Calculated properties

Task: estimate the PBEsol result for Pd2InAl(110) (P4/mmm) (17.3 Å thick).
Answer: density of states within about 0.2 eV of the Fermi level 0.342 states/eV per atom

Task: estimate the LDA result for SrMg4Ga2 (Cmmm).
Answer: density of states within about 0.2 eV of the Fermi level 0.426 states/eV per atom

Q: What does r2SCAN give for the (110) surface of ScFeAl2 (P4/mmm) (6.2 Å film)?
A: The density of states within about 0.2 eV of the Fermi level is 0.644 states/eV per atom and the largest spin moment on one atom is 2.569 μB.

Task: estimate the r2SCAN result for SrZnGa(11-20) (P6_3/mmc) (6.8 Å thick) (remark: doubtful).
Answer: density of states within about 0.2 eV of the Fermi level 0.725 states/eV per atom

Task: estimate the rev-vdW-DF2 result for the (100) surface of Rh3Ga (Pmmn) (4.4 Å film) (remark: doubtful).
Answer: density of states within about 0.2 eV of the Fermi level 1.147 states/eV per atom

Task: estimate the HSEsol+SOC result for MgAuCu2(100) (I4/mmm) (3.9 Å thick).
Answer: density of states within about 0.2 eV of the Fermi level 0.371 states/eV per atom

Q: What does mBEEF give for the (11-20) surface of Hf6AlN (R-3) (4.1 Å film)?
A: The density of states within about 0.2 eV of the Fermi level is 0.991 states/eV per atom.

Task: estimate the OFR2 result for Ir2Co4Pt (Imm2).
Answer: density of states within about 0.2 eV of the Fermi level 1.190 states/eV per atom, spin polarisation near the Fermi level -16.14 % and largest spin moment on one atom 1.719 μB

Q: What does HSE06 give for a (010) film of Ni5Al (approximately 11 Å thick, {110} in cubic notation, with platinum replacing the outermost nickel)?
A: The density of states within about 0.2 eV of the Fermi level is 0.254 states/eV per atom, the spin polarisation near the Fermi level is 10.13 % and the largest spin moment on one atom is 1.042 μB.

Q: What does PBEsol give for Sc2ZrO (P6_3/mmc)?
A: The density of states within about 0.2 eV of the Fermi level is 0.770 states/eV per atom.

Q: What does LDA give for the (110) surface of IrCoGe2 (Fm-3m) (8.5 Å film)?
A: The density of states within about 0.2 eV of the Fermi level is 0.710 states/eV per atom and the largest spin moment on one atom is 0.343 μB.

Task: estimate the PBEsol result for the (001) surface of Sr2Pd2In3 (C2/m) (20.9 Å film).
Answer: density of states within about 0.2 eV of the Fermi level 0.526 states/eV per atom

Task: estimate the BEEF-vdW result for a (0001) film of MoPt3Pd3 (about 9 Å thick (on the ordered crystal's own axes)).
Answer: density of states within about 0.2 eV of the Fermi level 0.891 states/eV per atom

Q: What does r2SCAN give for Mg4GaSn5 (P4/mmm)?
A: The density of states within about 0.2 eV of the Fermi level is 0.406 states/eV per atom.

Q: What does r2SCAN give for Mg6CuZn(100) (I4/mmm) (6.6 Å thick)?
A: The density of states within about 0.2 eV of the Fermi level is 0.388 states/eV per atom.

Task: estimate the r2SCAN+rVV10 result for Ge2C(110) (I4_1/amd) (3.7 Å thick).
Answer: density of states within about 0.2 eV of the Fermi level 0.572 states/eV per atom

Task: estimate the HSE06 result for a (110) film of Nb3Au2 (approx. thickness 10 Å, V instead of the outermost Nb).
Answer: density of states within about 0.2 eV of the Fermi level 0.523 states/eV per atom

Task: estimate the LDA result for LaAlGe2(001) (Cmcm) (9.4 Å thick) (remark: doubtful).
Answer: density of states within about 0.2 eV of the Fermi level 0.299 states/eV per atom

Task: estimate the HSE06 result for LaScAgGa (F-43m).
Answer: density of states within about 0.2 eV of the Fermi level 0.595 states/eV per atom and mean Fermi velocity 3.473 10⁵ m/s

Task: estimate the vdW-DF2 result for the (110) surface of Ru2NiGeSi2 (P4/mmm) (4.2 Å film).
Answer: density of states within about 0.2 eV of the Fermi level 0.517 states/eV per atom

Task: estimate the N12 result for the (110) surface of Co3Si (Cmcm) (14.2 Å film).
Answer: density of states within about 0.2 eV of the Fermi level 0.848 states/eV per atom, spin polarisation near the Fermi level -39.48 % and largest spin moment on one atom 1.489 μB

Task: estimate the HSE06 result for the (100) surface of BaRuIrAs2 (I-4m2) (8.2 Å film).
Answer: density of states within about 0.2 eV of the Fermi level 0.357 states/eV per atom

Q: What does optPBE-vdW give for MnAu2Ga(110) (Fm-3m) (6.7 Å thick)?
A: The density of states within about 0.2 eV of the Fermi level is 0.481 states/eV per atom, the spin polarisation near the Fermi level is -21.86 % and the largest spin moment on one atom is 3.973 μB.

Task: estimate the BLYP result for Zr6N5O(010) (C2/m) (9.7 Å thick).
Answer: density of states within about 0.2 eV of the Fermi level 0.568 states/eV per atom

Q: What does PBEsol give for TaNi4P2(001) (P4_2/mnm) (5.2 Å thick)?
A: The density of states within about 0.2 eV of the Fermi level is 0.908 states/eV per atom.

Task: estimate the HSE06 result for the (10-10) surface of In2Au2Sn (P-3m1) (11.9 Å film).
Answer: density of states within about 0.2 eV of the Fermi level 0.396 states/eV per atom

Task: estimate the r2SCAN result for Pt7Au2 (P-31m).
Answer: density of states within about 0.2 eV of the Fermi level 1.262 states/eV per atom

Task: estimate the PBEsol result for Ba2LaO3 (Immm).
Answer: density of states within about 0.2 eV of the Fermi level 0.263 states/eV per atom

Q: What does rev-vdW-DF2 give for a sheet of WReO6 (Amm2) (1 monolayer)?
A: The density of states within about 0.2 eV of the Fermi level is 0.367 states/eV per atom.

Q: What does AM05 give for TiNbC(11-20) (R3m) (6.2 Å thick)?
A: The density of states within about 0.2 eV of the Fermi level is 0.991 states/eV per atom.

Q: What does HISS give for a (100) film of BaMgAu2Zn (about 9 Å thick, with Ag for the outermost Au)?
A: The density of states within about 0.2 eV of the Fermi level is 0.446 states/eV per atom.

Task: estimate the N12 result for Sc3RhCo2(101) (P4/mmm) (11.8 Å thick) (remark: doubtful).
Answer: density of states within about 0.2 eV of the Fermi level 0.639 states/eV per atom